DFT results

Q: What does DFT (PBE) give for orthorhombic ordered Sn0.5Ge0.25Si0.25 (Pmm2) (+1% uniaxial deformation along [001], cell otherwise fixed) (remark: doubtful)?
A: The density of states within about 0.2 eV of the Fermi level is 0.085 states/eV per atom.

Q: What does DFT (PBE) give for NaVS2 (P-3m1)?
A: The density of states within about 0.2 eV of the Fermi level is 1.077 states/eV per atom, the mean Fermi velocity is 0.782 10⁵ m/s, the spin polarisation near the Fermi level is 100 %, the largest spin moment on one atom is 1.786 μB and the energy relative to the R3m structure is -9.08 meV/atom.